compound  space group  case  method  remark  result  experiment
3C-silicon carbide  F-43m  -  DFT (PBEsol)  -  lattice constant a 4.364 Å; density 3.204 g/cm³; mean distance to the nearest neighbour 1.890 Å; mean distance from C to its 4 nearest neighbours 1.890 Å  a = 4.36 Å (3C, 300 K), density 3.21 g/cm³ (3C)
RhCo  R-3m  -  DFT (PBEsol)  -  magnetic moment 1.1 μB per atom  -
zincblende copper(I) chloride  F-43m  (110) surface, 13.4 Å film  HSEsol  doubtful: the cells may differ in a second way, such as a distortion that only some of them made, so their differences needn't come from the stated change  calculated band gap 2.5 eV  bulk CuCl (F-43m): band gap 3.3 eV (approximate)
NbVC  P2_1/m  (010) surface, 7.5 Å film  DFT (PBEsol)  -  mean distance to the nearest neighbour 2.021 Å; distance between the film's outermost nuclei 5.964 Å; shortest distance between two atoms 1.959 Å  -